DFT results

Within MACE-MPA-0 (machine-learned potential), the (100) surface of Zn2SeTe (Pmn21) (4.1 Å film) is found to have a surface energy per unit area of 0.17 J m-2.